DFT results

Q: What does PBEsol ΔSCF on r2SCAN+rVV10 geometries give for a surface Ru atom (bonded to 2 H and 9 Ru; level with the adsorbate-free surface's top heavy atom; one of 3 alike) beside reacted Ti(NMe2)4 (turned into C8H25N4Ti (with H from the slab, with no bond to the surface)) on Ru(0001), with a full layer of H in fcc hollows (coverage 0.99 per nm²) (remark: its lab check passed, but had no case like this; other products may be lower)?
A: The EB(Ru 3d5/2) (EF = 0, calibrated to one experimental line) is 279.72 eV and the Ru 3d5/2 chemical shift referenced to the substrate's own Ru 3d5/2 line is -0.27 eV.